Computed values

Crystal; Case; Method; Shortest adsorbate-surface Mo-Mo bond length [angstrom]; Smallest bond length between Cl of the adsorbate and Mo of the surface [angstrom]; Smallest bond length between O of the adsorbate and Mo of the surface [angstrom]; Longest molybdenum-chlorine bond length in the adsorbate [angstrom]; Longest molybdenum-oxygen bond length in the adsorbate [angstrom]
MoO2Cl2(ads) on CH3-precovered Mo(110) with a CH3 areal density of 3.6 × 10^14 cm⁻²; 1.12 nm² surface supercell; rev-vdW-DF2; 2.34; 2.57; 2.08; 2.62; 2.08